DFT results

According to r2SCAN, Ta3N4 (space group Cmcm) has a formation enthalpy of -1.2 eV per atom. At the r2SCAN level, Nb15Al3Sn2(10-14) surface (space group R-3) shows an E_surf of 2.0 J/m². At the r2SCAN+U level, Cu3Ru4O12 (space group Im-3) shows a maximum local magnetic moment of 1.22 μ_B, a magnetization of 0.41 T and a modulus of the electron spin polarization P(EF) of 100 %. According to r2SCAN, SrCO3(100) surface (space group Cmcm) has an E_surf of 0.3 J/m².